{"compound": "SrNi3Cd5", "space_group": "I4mm, tetragonal", "method": "r2SCAN", "remark": "the magnetic order is undecided", "largest atomic moment [μB]": 0.08, "magnetisation [T]": 0.01, "size of the spin polarisation at Fermi level [%]": 6, "lead of parallel spins over the best other order [meV per magnetic atom]": 0.2}
{"compound": "Lu2ZrSe4", "space_group": "Cmmm, orthorhombic", "method": "r2SCAN+rVV10", "theoretical band gap [eV]": 0.0}
{"compound": "Sr2OsH6", "space_group": "Fm-3m, cubic", "method": "r2SCAN+rVV10", "magnetic moment [μB per atom]": 0.0}
{"compound": "Rb2LuInF6", "space_group": "R3, rhombohedral", "method": "r2SCAN+rVV10", "formation energy [eV per atom]": -3.3}